Computed values

With HSE06 hybrid DFT, we obtain for B2 calcium monotelluride (at 1 GPa) a calculated E_g^dir of 0.351 eV.